First-principles data

Compound, Space group, Case, Functional, Result
Li2MnCl4, No. 82, -, r2SCAN meta-GGA, maximum atom-resolved spin moment 4.472 Bohr magnetons
CrBiTe2, No. 166, -, optPBE-vdW, electronic density of states near the Fermi level (within about 0.4 eV) 0.437 states/eV per atom; maximum atom-resolved spin moment 2.798 Bohr magnetons
PuCo3, No. 166, ε_biax = +0.5% in the (0001) plane, PET-OMat-S (machine-learned potential), total energy per atom referenced to zero strain 0.652 meV per atom; average in-plane stress (σxx + σyy)/2 (tensile > 0) 1.501 GPa
BaSrCdLaTe4, No. 10, -, HSE06 hybrid DFT, electronic density of states near the Fermi level (within about 0.2 eV) 0.467 states/eV per atom; Hill shear modulus 16.52 GPa; isotropic Young's modulus in the Voigt–Reuss–Hill (VRH) scheme 42.49 GPa; polycrystalline Poisson's ratio ν (Hill average) 0.286; polycrystalline longitudinal sound velocity 3.117 km/s; transverse wave speed cT in a polycrystalline solid 1.706 km/s
Al4Co5, No. 139, at the lattice parameters of Fe4Co5, DFT (PBEsol), maximum atom-resolved spin moment 0.854 Bohr magnetons
SmHfSi, No. 139, -, DFT (PBEsol), formation energy per atom -0.53 eV atom⁻¹
GaBP2, No. 115, -, optB88-vdW, directional harmonic mean hole mass ⟨1/mh*⟩⁻¹ 0.253 mₑ; Hill shear modulus 78.69 GPa; isotropic Young's modulus in the Voigt–Reuss–Hill (VRH) scheme 188.5 GPa; elastic stiffness c11 216.1 GPa; elastic stiffness c12 26.67 GPa
NiPbF6, No. 148, -, r2SCAN meta-GGA, Hill shear modulus 27.03 GPa; isotropic Young's modulus in the Voigt–Reuss–Hill (VRH) scheme 64.77 GPa; elastic stiffness c11 60.56 GPa; elastic stiffness c12 4.28 GPa; elastic stiffness c13 33.40 GPa; elastic stiffness c33 88.65 GPa
MnPd5As, P4/mmm, spins parallel, rev-vdW-DF2, electronic density of states near the Fermi level (within about 0.4 eV) 0.349 states/eV per atom; spin polarization around the Fermi energy 34.10 %; maximum atom-resolved spin moment 3.932 Bohr magnetons
Mn5SeTe4, No. 119, (100)-layered antiferromagnetic order, r2SCAN meta-GGA, maximum atom-resolved spin moment 4.464 Bohr magnetons; total energy relative to the ferromagnetically initialized calculation -103.8 meV per Mn atom
Ca4Ir4Si3Ge, No. 146, -, MACE-MPA-0 (machine-learned potential), lowest zone-centre optic mode frequency (negative when imaginary) 40.95 cm^-1
KLaHfTiO6, No. 216, -, r²SCANh, calculated min. direct gap 3.712 eV
Mg3Nb2O8, No. 12, -2% strain applied along the [100] axis, WC, calculated E_gap 4.35 eV
WAs, No. 62, "(001) biaxial strain, ε∥ = +3%, ε⊥ = 0", DFT (PBEsol), electronic density of states near the Fermi level (within about 0.2 eV) 0.487 states/eV per atom; total energy per atom referenced to zero strain 32.94 meV per atom; average in-plane stress (σxx + σyy)/2 (tensile > 0) 10.04 GPa
Hf2PdNi3Al2, No. 156, -1.5% strain applied along the [11-20] axis, MACE-MPA-0 (machine-learned potential), cell volume per atom 15.1 Å³ per atom
GeH3Cl (monochlorogermane), No. 36, "(001) biaxial strain, ε∥ = +2%, ε⊥ = 0", r²SCAN+D3(BJ), electron band mass 0.58 mₑ